formula; space group; case; theory; remark; result
monoclinic IrCoCr2C; C2/m; -; r²SCAN; doubtful: it includes the strain energy of another functional's geometry; enthalpy of formation 0.14 eV per atom
Cu2ZnSnS4; I-4; Ga substituting for Cu (site 1 of 2), 1 in 10; HSE; doubtful; calculated largest eigenvalue gap in the neighborhood of the Fermi level 0.865 eV